Calculated properties

formula, case, theory, valence band maximum below the vacuum level [eV], measured
ZrO₂, "(101) thin film, with a thickness of about 15 Å", r2SCAN+D3(BJ), 7.09, -
Te-I(0001), 11.9 Å thick film, PBE+D3(BJ), 5.33, Te (P3121): ionisation energy 4.9 eV (photoemission threshold)